First-principles data

crystal	space group	case	theory	result
CuHgMnF6	P-31c	-	DFT-r2SCAN	largest spin moment on one atom 4.510 μB
ordered WGe0.5Si0.5O4	P3m1	-	MACE-MPA-0 (machine-learned potential)	volume 23 Å³/atom
NbWS2Te2	P3m1	-0.5% [1-100] uniaxial strain	PBE+D3(BJ)	lattice constant a 3.381 Å; lattice constant c 12.91 Å; density 7.720 g/cm³; mean distance to the nearest neighbour 2.543 Å; shortest distance from Nb to its first shell of neighbours 2.437 Å; longest distance from Nb to its first shell of neighbours 2.443 Å
FeF3	Pm-3m	+1.6% biaxial strain in the (001) plane, other dimensions held	DFT-PBEsol	mean distance to the nearest neighbour 1.946 Å; shortest distance from Fe to its first shell of neighbours 1.930 Å; longest distance from Fe to its first shell of neighbours 1.961 Å